Computed values

Tersoff (force field) predicts that GeSi3 (space group Cm) (-1% uniaxial strain along [001]) has a V/N of 22.6 Å^3/atom.
PBE+U predicts that CsZnMnF6 (space group Imma, #74) has a largest local spin magnetic moment μ_spin of 3.830 μB.
SevenNet-0+D3(BJ) (machine-learned potential) gives ordered AlAs0.5P0.5 (space group P-4m2, #115) a V/N of 21.5 Å^3/atom.
r²SCAN predicts that double perovskite Ca2TiSiO6 (ε_biax = +4.5% in the (001) plane, all other strains zero) (remark: doubtful) has a hole eff. mass (directional harmonic avg.) of 1.144 mₑ.
GGA-PBE predicts that magnesium titanate (space group C2/m, #12) (ε_biax = +3% in the (001) plane, all other strains zero) has a hole eff. mass (directional harmonic avg.) of 3.300 mₑ, a strain-induced change in total energy of 15.96 meV atom⁻¹ and a mean in-plane stress σ_∥ (positive = tensile) of 7.682 GPa.
When unstrained PbS (Fm-3m) is measured, the band gap is 0.41 eV (direct). LDA predicts that B1 lead sulfide (-0.75% uniaxial deformation along [001]) has a theoretical E_g of 0.00 eV.
GGA-PBEsol predicts that Co2AgPd (space group P-6m2) (+1.6% uniaxial strain along [1-100]) has a magnetic moment per atom of 0.99 μB per atom.
GGA-PBEsol gives ordered Ga0.5Al0.5N (space group P2/m, #10) an average nearest-neighbor distance at the 4-coordinate N site of 1.847 angstrom.
PET-MAD-S 1.6 (machine-learned potential) gives IrNi3Si8 (space group R-3m, #166) (-2.4% isotropic strain within the (0001) plane) a V/N of 13.2 Å^3/atom.
HSE gives WTa5Cr2N8 (space group Cm, #8) (lattice fixed to that of WMo5Cr2N8) (remark: doubtful: the run may have ended in a false, metastable or unconverged electronic or spin state) a largest local spin magnetic moment μ_spin of 0.539 μB.
GGA-PBE gives RuCo3Si4 (space group R3, #146) (-2% isotropic strain within the (0001) plane) a N(E) within ~0.2 eV of E_F of 0.526 states/eV per atom, a spin polarization near the Fermi level of -39.00 %, a largest local spin magnetic moment μ_spin of 0.284 μB, a strain-induced change in total energy of 11.30 meV atom⁻¹ and a mean in-plane stress σ_∥ (positive = tensile) of -8.025 GPa.
r2SCAN+D3(BJ) gives a freestanding sheet of ordered GaSe0.5S0.5 (remark: doubtful) an electron affinity (EA) of 3.67 eV.
As measured, unstrained SrNi2Ge2 (ThCr2Si2 type, I4/mmm) has a band gap of 0 eV (a metal, no gap). GGA-PBEsol gives SrNi2Ge2 (space group I4/mmm, #139) (lattice fixed to that of LaNi2Ge2) a theoretical E_g of 0.00 eV.
GGA-PBEsol gives Ga6PN5 (space group P31m, #157) (ε_biax = +1.5% in the (0001) plane, all other strains zero) (remark: without LO-TO splitting) a highest Γ-point phonon frequency of 620 cm-1.
GGA-PBE gives La2NiO4 (space group Fmmm, #69) (applied [110]–[001] shear of +3%) a magnetic moment per atom of 0.00 μB per atom.
GGA-PBEsol gives ordered Ge0.5Sn0.5O2 (space group Cmmm, #65) (+3% uniaxial deformation along [010]) (remark: without LO-TO splitting) a highest Γ-point phonon frequency of 746 cm-1.